First-principles data

rhombohedral PtNi2Si4 [#166] by MACE-MPA-0 (machine-learned potential) => shear modulus (Hill average) 60.90 GPa, Young's modulus (Hill average) 162.9 GPa, elastic constant C11 225.8 GPa, elastic constant C12 153.1 GPa, elastic constant C13 106.4 GPa, elastic constant C33 330.4 GPa
BaB2HfO6 [R-3] by MACE-MPA-0+D3(BJ) (machine-learned potential) => lowest optical phonon at the zone centre (negative if imaginary) 74.02 cm⁻¹
trigonal As5P3 [#156] by optPBE-vdW => volume 25 Å³/atom
hexagonal ScAg2Zn3 [#191] by PET-MAD-S 1.6 (machine-learned potential) => shear modulus (Hill average) 43.27 GPa, Young's modulus (Hill average) 111.3 GPa, elastic constant C11 146.3 GPa, elastic constant C12 58.57 GPa, elastic constant C13 49.61 GPa, elastic constant C33 176.4 GPa
cubic spinel zinc orthogermanate [#227] by r2SCAN+rVV10 => calculated band gap 2.2 eV; vs experimental value: Zn2GeO4 (R-3): band gap = 4.68 eV
cubic VCr2 [#227] by MACE-MPA-0 (machine-learned potential) => volume 13 Å³/atom
hexagonal YNbN2 [#194], (0001) in-plane biaxial strain of +4.5%, no out-of-plane cell relaxation by GGA-PBEsol => lowest optical phonon at the zone centre (negative if imaginary) 100.5 cm⁻¹
LaIr2In2 [I4/mmm] by MACE-MPA-0 (machine-learned potential) => elastic constant C11 75.44 GPa, elastic constant C12 76.88 GPa, elastic constant C13 90.64 GPa, elastic constant C33 132.3 GPa, elastic constant C44 -22.76 GPa
tetragonal Zr5Co4Cu [#123] by SG4 => bulk modulus 156 GPa
cubic Rb2AgInCl6 [#225], fixed Rb2AgGaCl6 cell by LDA (VWN) => calculated smallest direct gap 0.681 eV
tetragonal GaAl4As5 [#119] by TASK (remark: doubtful) => mean electron mass 0.30 m_e
tetragonal WIrCu [#129], fixed RuIrCu cell by HSE => density of states within about 0.2 eV of the Fermi level 0.515 states/eV per atom
ZnGeO3 [Amm2], +1.6% uniaxial strain along [010] by r2SCAN+D3(BJ)-ATM => volume 14 Å³/atom
tetragonal Sc2PN [#123] by HSE12 => lowest optical phonon at the zone centre (negative if imaginary) -211.6 cm⁻¹
triclinic Au2InScSe3S [#1] by r²SCAN => lowest optical phonon at the zone centre (negative if imaginary) 43.05 cm⁻¹, mean electronic relative permittivity 8.857, long-wavelength refractive index (mean over directions) 2.976
cubic ZnY3C [#221] by GGA-PBEsol (remark: without LO-TO splitting) => top optical phonon 258 cm-1